compound  space group  case  method  remark  result
HfTa5W6  C2/m  neutral Ta vacancy (site 2 of 3), 24-atom cell, from the pure elements  HSE06  doubtful: it includes the strain energy of another functional's geometry  formation energy 5.28 eV
Sr-Pt-Zn compound Sr₂Pt₃Zn₆  P-62m  -  PET-OMat-S (machine-learned potential)  -  V/N 20.4 Å^3/atom
Ti-Nb-Zn compound Ti₃NbZn₈  P3m1  -  PBEsol  -  electronic density of states near the Fermi level (within about 0.4 eV) 0.791 states/eV per atom; spin polarization ratio near the Fermi energy -11.66 %; largest atomic spin magnetic moment 1.031 Bohr magnetons
Rh2In2Sn  P4/mbm  (100) surface, 3.5 Å film  v2-sregTM  -  electronic density of states near the Fermi level (within about 0.2 eV) 0.767 states/eV per atom
ZrCoSi (zirconium cobalt silicide)  Pnma  Al_Si, site fraction 1/8  r2SCAN  -  substitution energy E_sub 1.25 eV
La-Ag-Al compound LaAg₆Al₆  C2/m  -  r2SCAN+SOC  -  electronic density of states near the Fermi level (within about 0.4 eV) 0.299 states/eV per atom
ScZr4Ni5Sn5  R3m  -  HSE06  -  electronic density of states near the Fermi level (within about 0.4 eV) 0.299 states/eV per atom
RbK₂Cu₃As₂ (rubidium potassium copper arsenide)  R-3m  Bi_As, site fraction 1/8  HSE06  -  calculated maximum gap around the Fermi energy 1.799 eV; calculated E_LUMO − E_HOMO 1.799 eV
MgSc2ZrO  P4/mmm  neutral Zr vacancy, 40-atom cell  r2SCAN+SOC  -  electronic density of states near the Fermi level (within about 0.4 eV) 0.661 states/eV per atom
CuVO3  Cm  (010) surface, 6.3 Å film  HSE06  -  electron affinity 4.50 eV
hexagonal CrSi₂  -  Au_Si, site fraction 1/18  OFR2  -  total spin magnetic moment of the cell 2.908 Bohr magnetons; largest atomic spin magnetic moment 0.750 Bohr magnetons
La-Ru-Ni-Ga compound LaRuNiGa₂  P4/nmm  (100) face, 4.3 Å thick film  r2SCAN  -  work function φ 3.04 eV
PtSSe  R-3m  free-standing 2D crystal, 4 ML  LDA  -  calculated lowest direct bandgap 0.964 eV
spinel Co₂ZnO₄  -  V_Zn×, 28-atom supercell, referenced to the pure elements  r2SCAN  -  formation energy 4.59 eV
Sr2Cu2CoO2Se2  I4/mmm  -  LDA+SOC  -  electronic density of states near the Fermi level (within about 0.2 eV) 0.540 states/eV per atom; largest atomic spin magnetic moment 1.592 Bohr magnetons; magnitude of the largest atomic orbital magnetic moment 0.089 Bohr magnetons
In₄PAsSb₂  Amm2  -  optPBE-vdW  -  V/N 32.5 Å^3/atom